According to HSE06, the neutral Al_Ru defect in Ti-Ru-Ni-Al compound TiRuNiAl in #216 (32-atom cell, μi = μi(pure element)) (remark: doubtful: it includes the strain energy of another functional's geometry) has a defect formation enthalpy ΔHf of 1.83 eV. At the HSE06 level, the Ca-Mg-Y compound CaMg6Y in #187 shows an average DOS within approximately ±0.4 eV of the Fermi level of 0.567 states/eV per atom.